At the HSE06 hybrid DFT level, the (001) surface of LiAlH4 (I41/a) (10.4 Å film) shows an electron affinity of 1.91 eV.
At the r2SCAN meta-GGA level, the (010) facet of Sn<sub>2</sub>In<sub>3</sub>Mg (Cmmm, No. 65) (film thickness 14.3 Å) (remark: doubtful) shows a surface energy of 0.31 J/m².
At the r2SCAN meta-GGA level, Ti2SiGe3 (Pm) shows a shear modulus (Hill average) of 87.92 GPa, a Young's modulus (Hill average) of 212.0 GPa, an energy of mixing from TiSi2 and TiGe2 in the Cmcm structure of 6.422 meV/atom, a Poisson's ratio (Hill average) of 0.206, a longitudinal speed of sound in a polycrystal of 6.257 km/s and a transverse speed of sound in a polycrystal of 3.808 km/s.
At the DFT-LDA level, Pt<sub>3</sub>Ir<sub>3</sub>Rh<sub>2</sub> (C222, No. 21) (remark: doubtful: it includes the strain energy of another functional's geometry) shows an energy of mixing from RhPt3 and RhIr3 in the I4/mmm structure of 30.48 meV/atom.
At the r2SCAN meta-GGA level, the (10-10) facet of Ga<sub>2</sub>Pd<sub>2</sub>ScY (P-3m1, No. 164) (film thickness 11.4 Å) shows a density of states within about 0.2 eV of the Fermi level of 0.710 states/eV per atom.
According to MACE-MPA-0 (machine-learned potential), zinc diselenide (Fm-3m, No. 225) has a volume of 21.9 Å³ per atom.
At the r2SCAN+SOC level, tin incorporated on the aluminum sublattice in Al<sub>2</sub>CuRh<sub>3</sub> (P4/mmm, No. 123) (site fraction 1/8) (remark: doubtful: it includes the strain energy of another functional's geometry) shows a substitution energy of 1.59 eV.
At the HSE06 hybrid DFT level, the (100) facet of ordered CdS<sub>0.2</sub>Se<sub>0.8</sub> (I-4m2, No. 119) (film thickness 4.3 Å) shows an electron affinity of 3.53 eV.
According to r2SCAN meta-GGA, neutral antisite aluminum on the indium sublattice in AlIn<sub>2</sub>Mg<sub>9</sub> (P4/mmm, No. 123) (48 atoms per supercell) has a density of states within about 0.4 eV of the Fermi level of 0.384 states/eV per atom.
At the r2SCAN+D3(BJ) level, arsenic incorporated on the selenium sublattice in tetragonal silver indium diselenide (site fraction 1/20) (remark: doubtful: the moment doesn't fit the electron count, so bands are partly filled on this k-mesh) shows a net spin moment of the cell of 0.780 μB and a largest spin moment on one atom of 0.234 μB.
At the HSE06 hybrid DFT level, a substitutional cobalt dopant (11-fold site) in omega-phase titanium (site fraction 1/36) shows a substitution energy of 0.62 eV.
At the r2SCAN meta-GGA level, a neutral Ta-on-W antisite in Ta5W (Cmmm) (24-atom cell) shows a density of states within about 0.4 eV of the Fermi level of 1.111 states/eV per atom.
At the HSE06 hybrid DFT level, copper incorporated on the nickel sublattice (next to 4 C) in NiCsC<sub>2</sub>N<sub>2</sub>Cl (I4/mmm, No. 139) (site fraction 1/4) (remark: doubtful) shows a calculated widest gap near the Fermi level of 2.362 eV, a calculated gap between filled and empty levels of 2.362 eV and a net spin moment of the cell of 5 μB.
At the HSE06 hybrid DFT level, chlorine incorporated on the oxygen sublattice (site 1 of 3) in Pb<sub>2</sub>NaO<sub>6</sub>I (P2<sub>1</sub>/c, No. 14) (site fraction 1/24) shows a substitution energy of 1.82 eV.
According to r2SCAN meta-GGA, the (001) surface of Ba3CaMg (Cmcm) (6.2 Å film) has a mean distance to the nearest neighbour of 3.680 Å, a distance between the film's outermost nuclei of 3.470 Å and a shortest distance between two atoms of 3.560 Å.
At the DFT (PBEsol) level, Ni<sub>5</sub>Pd<sub>2</sub>Co<sub>7</sub> (P3m1, No. 156) shows a formation energy of 0.07 eV per atom.